DFT (PBEsol) gives Na2ZnGe2S6 [Cc] a ΔE_f of -0.72 eV atom⁻¹.
HSE06+D3 predicts that calciotantite (Ta4CaO11) has a ΔE_f of -3.03 eV atom⁻¹.
r²SCAN+D4 gives monoclinic Al4W [Cm] a ΔE_f of -0.15 eV atom⁻¹.
r²SCANh gives cubic Ba2ZnWO6 (barium zinc tungstate) [Fm-3m] a ΔE_f of -2.70 eV atom⁻¹.